0.781 at.% P-substituted Ge (Fd-3m, impurity density 3.4×10²⁰ cm⁻³), periodic neutral impurities, r2SCAN lattice of the undoped host, spin-orbit coupling neglected, conduction band minimum taken at the L point / HSE06 on r2SCAN geometries (remark: not checked against measurements) / conduction valley offset ΔEΓ from the band edge (undoped host) -0.041 eV / doping-induced shift of the Γ valley relative to the conduction band edge -0.021 eV / Δ-valley energy at 0.81 Γ–X relative to the CBM (undoped) 0.322 eV / doping-induced shift of the conduction band valley at 0.81 of the way from Γ to X relative to the band edge 0.015 eV
crystalline germanium (Fd-3m) doped to 1.4×10²¹ cm⁻³ with substitutional nitrogen (3.12 atomic percent), periodic neutral impurities, r2SCAN lattice of the undoped host, spin-orbit coupling neglected, conduction band minimum taken at the L point / r2SCAN (remark: not checked against measurements) / conduction valley offset ΔEΓ from the band edge (undoped host) -0.061 eV / Δ-valley energy at 0.81 Γ–X relative to the CBM (undoped) 0.346 eV
crystalline germanium (Fd-3m) doped to 1.4×10²¹ cm⁻³ with substitutional antimony (3.12 atomic percent), periodic neutral impurities, r2SCAN lattice of the undoped host, spin-orbit coupling neglected, conduction band minimum taken at the L point / HSE06 on r2SCAN geometries (remark: not checked against measurements) / conduction valley offset ΔEΓ from the band edge (undoped host) -0.047 eV / doping-induced shift of the Γ valley relative to the conduction band edge 0.037 eV / Δ-valley energy at 0.81 Γ–X relative to the CBM (undoped) 0.323 eV / doping-induced shift of the conduction band valley at 0.81 of the way from Γ to X relative to the band edge -0.053 eV
1.85 at.% Ga-substituted Ge (Fd-3m, impurity density 8.1×10²⁰ cm⁻³), periodic neutral impurities, r2SCAN lattice of the undoped host, spin-orbit coupling neglected, conduction band minimum taken at the L point / LAK on r2SCAN geometries (remark: not checked against measurements) / conduction valley offset ΔEΓ from the band edge (undoped host) 0.032 eV / doping-induced shift of the Γ valley relative to the conduction band edge 0.011 eV / Δ-valley energy at 0.81 Γ–X relative to the CBM (undoped) 0.301 eV / doping-induced shift of the conduction band valley at 0.81 of the way from Γ to X relative to the band edge -0.004 eV
0.781 at.% Tl-substituted Ge (Fd-3m, impurity density 3.4×10²⁰ cm⁻³), periodic neutral impurities, r2SCAN lattice of the undoped host, spin-orbit coupling neglected, conduction band minimum taken at the L point / r2SCAN (remark: not checked against measurements) / conduction valley offset ΔEΓ from the band edge (undoped host) -0.062 eV / doping-induced shift of the Γ valley relative to the conduction band edge -0.001 eV / Δ-valley energy at 0.81 Γ–X relative to the CBM (undoped) 0.346 eV / doping-induced shift of the conduction band valley at 0.81 of the way from Γ to X relative to the band edge 0.000 eV
Ge (Fd-3m) with B on 0.781% of the Ge sites (3.4×10²⁰ cm⁻³), periodic array of neutral dopants, at the undoped r2SCAN lattice, no spin-orbit coupling, conduction band edge taken at L / TASK on r2SCAN geometries (remark: not checked against measurements) / conduction valley offset ΔEΓ from the band edge (undoped host) -0.077 eV / doping-induced shift of the Γ valley relative to the conduction band edge -0.002 eV / Δ-valley energy at 0.81 Γ–X relative to the CBM (undoped) 0.439 eV / doping-induced shift of the conduction band valley at 0.81 of the way from Γ to X relative to the band edge 0.007 eV
0.781 at.% N-substituted Ge (Fd-3m, impurity density 3.4×10²⁰ cm⁻³), periodic neutral impurities, r2SCAN lattice of the undoped host, spin-orbit coupling neglected, conduction band minimum taken at the L point / TASK on r2SCAN geometries (remark: not checked against measurements) / conduction valley offset ΔEΓ from the band edge (undoped host) -0.077 eV / doping-induced shift of the Γ valley relative to the conduction band edge 0.125 eV / Δ-valley energy at 0.81 Γ–X relative to the CBM (undoped) 0.439 eV / doping-induced shift of the conduction band valley at 0.81 of the way from Γ to X relative to the band edge 0.042 eV
1.56 at.% Si-substituted Ge (Fd-3m, impurity density 6.8×10²⁰ cm⁻³), periodic neutral impurities, r2SCAN lattice of the undoped host, spin-orbit coupling neglected, conduction band minimum taken at the L point / LAK on r2SCAN geometries (remark: not checked against measurements) / conduction valley offset ΔEΓ from the band edge (undoped host) 0.032 eV / doping-induced shift of the Γ valley relative to the conduction band edge 0.019 eV / Δ-valley energy at 0.81 Γ–X relative to the CBM (undoped) 0.301 eV / doping-induced shift of the conduction band valley at 0.81 of the way from Γ to X relative to the band edge -0.012 eV
Ge (Fd-3m) with Si on 0.463% of the Ge sites (2.0×10²⁰ cm⁻³), periodic array of neutral dopants, at the undoped r2SCAN lattice, no spin-orbit coupling, conduction band edge taken at L / TASK on r2SCAN geometries (remark: not checked against measurements) / conduction valley offset ΔEΓ from the band edge (undoped host) -0.077 eV / doping-induced shift of the Γ valley relative to the conduction band edge 0.007 eV / Δ-valley energy at 0.81 Γ–X relative to the CBM (undoped) 0.439 eV / doping-induced shift of the conduction band valley at 0.81 of the way from Γ to X relative to the band edge -0.006 eV
Ge (Fd-3m) with Al on 1.56% of the Ge sites (6.8×10²⁰ cm⁻³), periodic array of neutral dopants, at the undoped r2SCAN lattice, no spin-orbit coupling, conduction band edge taken at L / r2SCAN (remark: not checked against measurements) / conduction valley offset ΔEΓ from the band edge (undoped host) -0.062 eV / doping-induced shift of the Γ valley relative to the conduction band edge 0.033 eV / Δ-valley energy at 0.81 Γ–X relative to the CBM (undoped) 0.346 eV / doping-induced shift of the conduction band valley at 0.81 of the way from Γ to X relative to the band edge -0.022 eV
Ge (Fd-3m) with Sn on 1.85% of the Ge sites (8.1×10²⁰ cm⁻³), periodic array of neutral dopants, at the undoped r2SCAN lattice, no spin-orbit coupling, conduction band edge taken at L / TASK on r2SCAN geometries (remark: not checked against measurements) / conduction valley offset ΔEΓ from the band edge (undoped host) -0.077 eV / doping-induced shift of the Γ valley relative to the conduction band edge -0.011 eV / Δ-valley energy at 0.81 Γ–X relative to the CBM (undoped) 0.439 eV / doping-induced shift of the conduction band valley at 0.81 of the way from Γ to X relative to the band edge -0.026 eV
0.781 at.% Si-substituted Ge (Fd-3m, impurity density 3.4×10²⁰ cm⁻³), periodic neutral impurities, r2SCAN lattice of the undoped host, spin-orbit coupling neglected, conduction band minimum taken at the L point / HSE06 on r2SCAN geometries (remark: not checked against measurements) / conduction valley offset ΔEΓ from the band edge (undoped host) -0.041 eV / doping-induced shift of the Γ valley relative to the conduction band edge 0.009 eV / Δ-valley energy at 0.81 Γ–X relative to the CBM (undoped) 0.322 eV / doping-induced shift of the conduction band valley at 0.81 of the way from Γ to X relative to the band edge -0.006 eV
Ge (Fd-3m) with Bi on 1.56% of the Ge sites (6.8×10²⁰ cm⁻³), periodic array of neutral dopants, at the undoped r2SCAN lattice, no spin-orbit coupling, conduction band edge taken at L / TASK on r2SCAN geometries (remark: not checked against measurements) / conduction valley offset ΔEΓ from the band edge (undoped host) -0.077 eV / doping-induced shift of the Γ valley relative to the conduction band edge 0.024 eV / Δ-valley energy at 0.81 Γ–X relative to the CBM (undoped) 0.439 eV / doping-induced shift of the conduction band valley at 0.81 of the way from Γ to X relative to the band edge -0.021 eV
crystalline germanium (Fd-3m) doped to 1.4×10²¹ cm⁻³ with substitutional bismuth (3.12 atomic percent), periodic neutral impurities, r2SCAN lattice of the undoped host, spin-orbit coupling neglected, conduction band minimum taken at the L point / TASK on r2SCAN geometries (remark: not checked against measurements) / conduction valley offset ΔEΓ from the band edge (undoped host) -0.077 eV / doping-induced shift of the Γ valley relative to the conduction band edge 0.020 eV / Δ-valley energy at 0.81 Γ–X relative to the CBM (undoped) 0.439 eV / doping-induced shift of the conduction band valley at 0.81 of the way from Γ to X relative to the band edge -0.053 eV
crystalline germanium (Fd-3m) doped to 1.4×10²¹ cm⁻³ with substitutional silicon (3.12 atomic percent), periodic neutral impurities, r2SCAN lattice of the undoped host, spin-orbit coupling neglected, conduction band minimum taken at the L point / HSE06 on r2SCAN geometries (remark: not checked against measurements) / conduction valley offset ΔEΓ from the band edge (undoped host) -0.047 eV / doping-induced shift of the Γ valley relative to the conduction band edge 0.035 eV / Δ-valley energy at 0.81 Γ–X relative to the CBM (undoped) 0.323 eV / doping-induced shift of the conduction band valley at 0.81 of the way from Γ to X relative to the band edge -0.024 eV
0.781 at.% Te-substituted Ge (Fd-3m, impurity density 3.4×10²⁰ cm⁻³), periodic neutral impurities, r2SCAN lattice of the undoped host, spin-orbit coupling neglected, conduction band minimum taken at the L point / TASK on r2SCAN geometries (remark: not checked against measurements; its carriers are neither clearly free nor bound) / conduction valley offset ΔEΓ from the band edge (undoped host) -0.077 eV / doping-induced shift of the Γ valley relative to the conduction band edge 0.031 eV / Δ-valley energy at 0.81 Γ–X relative to the CBM (undoped) 0.439 eV / doping-induced shift of the conduction band valley at 0.81 of the way from Γ to X relative to the band edge -0.098 eV
crystalline germanium (Fd-3m) doped to 1.4×10²¹ cm⁻³ with substitutional boron (3.12 atomic percent), periodic neutral impurities, r2SCAN lattice of the undoped host, spin-orbit coupling neglected, conduction band minimum taken at the L point / TASK on r2SCAN geometries (remark: not checked against measurements) / conduction valley offset ΔEΓ from the band edge (undoped host) -0.077 eV / doping-induced shift of the Γ valley relative to the conduction band edge -0.007 eV / Δ-valley energy at 0.81 Γ–X relative to the CBM (undoped) 0.439 eV / doping-induced shift of the conduction band valley at 0.81 of the way from Γ to X relative to the band edge 0.024 eV
crystalline germanium (Fd-3m) doped to 1.4×10²¹ cm⁻³ with substitutional aluminum (3.12 atomic percent), periodic neutral impurities, r2SCAN lattice of the undoped host, spin-orbit coupling neglected, conduction band minimum taken at the L point / TASK on r2SCAN geometries (remark: not checked against measurements) / conduction valley offset ΔEΓ from the band edge (undoped host) -0.077 eV / doping-induced shift of the Γ valley relative to the conduction band edge 0.066 eV / Δ-valley energy at 0.81 Γ–X relative to the CBM (undoped) 0.439 eV / doping-induced shift of the conduction band valley at 0.81 of the way from Γ to X relative to the band edge -0.068 eV